Simulation summary

| compound | symmetry | case | theory | result |
|---|---|---|---|---|
| PbMnSe2 | I41/amd | - | PW91 | highest spin moment of any atom 4.317 Bohr magnetons |
| Nb4CP3 | P3m1 | - | GGA-PBE | theoretical VBM–CBM gap 0.00 eV |
| silica | P1, no. 1 | biaxial ε_∥ = +0.5%, (001) plane | Vashishta (force field) | E(ε) − E(0) 0.135 meV per atom; ⟨σ_∥⟩ (tension positive) 0.258 GPa |
| Ti3GeO8 | Cmmm, no. 65 | - | GGA-PBE | V/N 10.5 A^3/atom |